Calculated properties

Compound & Symmetry & Functional & DD-r²SCANH direct–fundamental gap difference E_g,dir − E_g [eV] \\
\hline
Rb3Li3Zn3TeS5 & Imm2 & DD-r²SCANH with spin-orbit coupling & 0.00 \\
lithium dichromate & C2/c & DD-r²SCANH & 0.09 \\
gamma-TCP & - & DD-r²SCANH & 0.00 \\
MoCu₃AsSe₃ & Pma2 & DD-r²SCANH with spin-orbit coupling & 0.07 \\
Sr3LaH9 & Pm-3m & DD-r²SCANH with spin-orbit coupling & 0.96 \\
Al₁₇P₁₈H₃ & R3m & DD-r²SCANH & 0.09 \\
KCuHfSe3 & P21/m & DD-r²SCANH with spin-orbit coupling & 0.03 \\
SnGe2O6 & P42/mnm & DD-r²SCANH with spin-orbit coupling & 0.00 \\
Cs₂TeBrClF₄ & P1̄ & DD-r²SCANH with spin-orbit coupling & 0.05 \\
InScF₄ & Cmcm & DD-r²SCANH with spin-orbit coupling & 0.07 \\
defect chalcopyrite cadmium thiogallate & - & DD-r²SCANH with spin-orbit coupling & 0.00 \\
Be₂PoTe & P4̄m2 & DD-r²SCANH with spin-orbit coupling & 0.32 \\
2H-tungsten disulphide & - & DD-r²SCANH with spin-orbit coupling & 0.53 \\
In₂B₃N₃Se₃ & P2 & DD-r²SCANH with spin-orbit coupling & 0.00 \\
ScSbO₃ & R3m & DD-r²SCANH with spin-orbit coupling & 0.07 \\
orthorhombic stannous tungstate & - & DD-r²SCANH with spin-orbit coupling & 0.02 \\
Pb2U3O11 & Cm & DD-r²SCANH with spin-orbit coupling & 0.06 \\
Sn₃HfO₈ & Pmmm & DD-r²SCANH with spin-orbit coupling & 0.00 \\
Al₂InSb₃ & Cc & DD-r²SCANH with spin-orbit coupling & 0.00 \\
vacancy-ordered double perovskite cesium hexaiodoplatinate & - & DD-r²SCANH with spin-orbit coupling & 0.16 \\
W₂InCsO₈ & P3̄m1 & DD-r²SCANH with spin-orbit coupling & 0.09 \\
Ta₂Sn₃Zn₂O₁₃ & P1̄ & DD-r²SCANH with spin-orbit coupling & 0.02 \\